DFT results

[mBJ] tantalum(V) oxide (Ta₂O₅) (space group Pbam), -2% uniaxial strain parallel to [100]: conduction-band effective mass = 0.83 m0
[DFT-PBEsol] Pt-Pd compound Pt₇Pd₂ (space group P-62m): lowest zone-centre optic mode frequency (negative when imaginary) = -55.41 1/cm
[HSE06+D3] Br4 C4 S3 (space group P-1), under 3 GPa: cell length a = 7.376 Å, cell length b = 7.871 Å, unit-cell edge length c = 8.631 Å, mass density = 3.495 g/cc, nearest-neighbor distance averaged over all atoms = 1.701 Å, shortest S–neighbor distance in the first coordination shell = 1.703 Å
[TM] MoSbBi (space group C2/m): calculated band gap = 0.00 eV
[DFT-PBEsol] ordered Mg₀.₈₇₅Zn₀.₁₂₅ (space group P-6m2) (remark: doubtful): electronic DOS in a window of about ±0.2 eV centered on the Fermi energy = 0.330 states/eV per atom
[SevenNet-0 (machine-learned potential)] ordered Cd₀.₈₇₅Hg₀.₁₂₅Se₀.₁₂₅Te₀.₈₇₅ (space group Pmm2): lowest zone-centre optic mode frequency (negative when imaginary) = 19.27 1/cm
[DFT-PBEsol] Pt-Al compound Pt₂Al (space group Pnma), ε_biax = +0.5% in the (100) plane: electronic DOS in a window of about ±0.4 eV centered on the Fermi energy = 0.372 states/eV per atom, strain energy E_s = 0.777 meV per atom, mean in-plane stress (negative in compression) = 1.802 GPa
[DFT-HSE06] Na6 Nb1 P1 S8 (space group P-4m2): calculated band gap = 3.78 eV
[DFT-r2SCAN] C1 N5 Nb1 Ti1 W4 (space group Pm): average nearest-neighbor distance at the 6-coordinate Ti site = 2.179 Å
[TPSS] Mn-Fe-Ga compound Mn₂FeGa₃ (space group P4/mmm) (remark: doubtful): electronic DOS in a window of about ±0.4 eV centered on the Fermi energy = 0.540 states/eV per atom, degree of spin polarisation around E_F = 0.97 %, maximum local spin moment = 2.618 μB
[DFT-r2SCAN] strontium orthovanadate (Sr₃V₂O₈) (space group C2) (remark: doubtful): conduction-band effective mass = 2.23 m0
[DFT-r2SCAN] Ta-Ir-Cu-In compound TaIrCuIn (space group F-43m): V/N = 15.9 Å^3/atom
[DFT-r2SCAN] ordered Ga₀.₂Al₀.₈As₀.₂Sb₀.₈ (space group Imm2): cell length a = 4.306 Å, cell length b = 21.51 Å, unit-cell edge length c = 6.063 Å, mass density = 4.375 g/cc, nearest-neighbor distance averaged over all atoms = 2.590 Å
[PET-OMat-S (machine-learned potential)] TiPt2Si6 (space group P-3m1): Voigt–Reuss–Hill shear modulus = 38.53 GPa, Hill-averaged Young's modulus = 104.7 GPa, elastic stiffness coefficient c11 = 165.6 GPa, elastic stiffness coefficient c12 = 99.14 GPa, elastic stiffness coefficient c13 = 88.35 GPa, elastic stiffness coefficient c33 = 242.7 GPa
[EV93] CaUSi4 (space group Cm) (remark: not the ground state): net magnetic moment μ = 0.40 μ_B/atom
[DFT (LDA)] Ge1 In2 Te4 (space group I-4m2): electronic DOS in a window of about ±0.2 eV centered on the Fermi energy = 0.607 states/eV per atom